First-principles data

monoclinic BaHF3 (P21/m) was studied in r2SCAN+rVV10, where its magnetization M equals 0.0 μB per atom.
Within PBE, LaOs5B4 (P2/m) is found to have a magnetization M of 0.0 μB per atom.
rhombohedral Cu3AsSe3 (R-3) was studied in r2SCANh, where its E_f equals -0.1 eV/atom. As measured, Cu3AsSe3 (phase not stated) has a formation enthalpy of -151.5 kJ/mol (298 K, EMF).
Within r2SCAN, rhombohedral Na2BiRuO6 (R-3) is found to have a largest atom-resolved magnetic moment of 1.41 μ_B and a saturation magnetisation μ_0M_s of 0.00 T.